{"compound": "tetragonal AIS", "system": "Ag vacancy hopping, ion charge: 1, path: the easiest", "method": "HSE06 on a learned potential's paths", "migration energy [eV]": 0.60}
{"compound": "HfSiO4", "space_group": "I41/amd", "system": "Al migration by the interstitial mechanism, zircon-type, charge +3", "method": "r2SCAN meta-GGA", "migration energy barrier along the [0 0 1] direction [eV]": 0.55, "upper bound for the barrier height of long-range 3-D migration [eV]": 2.12}
{"compound": "diamond-cubic carbon", "system": "Sb_i migration, singly positive, unpaired electrons: 2", "method": "RPA+ on HSE06's orbitals", "remark": "The final single points moved r2SCAN's barrier by +0.16 eV, so it depends on the k-points, or on which electronic state a run finds; If the spin changes on the way, to 0 unpaired electrons, the barrier in r2SCAN could be as low as 5.20 eV; If the spin changes on the way, to 0 unpaired electrons, the barrier in HSE06 could be as low as 5.27 eV; In earlier runs, with structures that HSE06 relaxed itself, its barrier was 6.43 eV, so r2SCAN's may not suit this or the later methods; HSE06's own value at that k-point differs by 0.68 eV from that with the cell's usual sampling, so the defect's levels disperse or its state differs; The program warned of gap_may_close and lost_moment", "three-dimensional diffusion barrier [eV]": 6.68}
{"compound": "Ti4CN3", "space_group": "Pm-3m, No. 221", "system": "N vacancy hopping, path: the easiest", "method": "r2SCAN on a learned potential's paths", "migration energy [eV]": 4.01}
{"compound": "ZrO2", "system": "F migration by the vacancy mechanism, monoclinic, on O's site, paired with a vacancy of O, charge +1", "method": "RPA+ on HSE06's orbitals", "remark": "this method missed its lab check", "(1 0 0) in-plane migration barrier [eV]": 2.62}
{"compound": "CdGa4As4Se", "space_group": "R3m", "system": "Cd migration by the vacancy mechanism, charge: 2, path: the easiest", "method": "r2SCAN on a learned potential's paths", "migration energy [eV]": 0.80}
{"compound": "hcp cobalt", "system": "V_Co-mediated Ru_Co diffusion", "method": "r2SCAN meta-GGA", "remark": "In r2SCAN this host's supercell distorts by itself, as its close-packed layers shift by about 0.02 Å into pairs, which gains about 0.3 eV", "three-dimensional migration energy [eV]": 0.82, "energy at the top of the highest solute-atom jump [eV]": 0.52, "activation energy for diffusion [eV]": 2.59}
{"compound": "body-centered cubic molybdenum", "system": "Mo_i migration, path: the easiest", "method": "r2SCAN on a learned potential's paths", "migration energy [eV]": 0.13}